With HSE06 (partly with r2SCAN force constants) + T-matrix and Boltzmann transport, we obtain for lithium incorporated on the gallium sublattice in ZnInGaO4 (No. 160) (modeled as ordered, q = -2 defects at 1E20/cm³, 300 K, single-mode relaxation-time approximation, no phonon scattering by electrons or holes) (remark: the same calculation in r2SCAN missed its lab check on dopants that give free carriers; the defect's scattering is probably a little low; the real, disordered material conducts heat much less well) a phonon mean free path at 50% cumulative thermal conductivity of 170 nm.